2H-CuInO₂
functional: DFT (PBEsol)
lowest optical-branch frequency at the BZ center (negative for an imaginary mode): 36.90 1/cm

TiSiC₂ [P3m1], +1% uniaxial strain along [0001]
functional: r2SCAN meta-GGA
lowest optical-branch frequency at the BZ center (negative for an imaginary mode): 203.4 1/cm

Sn2STe [P4/mmm], at 1 GPa
functional: RPBE
lowest optical-branch frequency at the BZ center (negative for an imaginary mode): -118.5 1/cm

BaCdOS [R3m], on the lattice of BaSrOS
functional: SevenNet-l3i5+D3(BJ) (machine-learned potential)
lowest optical-branch frequency at the BZ center (negative for an imaginary mode): -36.37 1/cm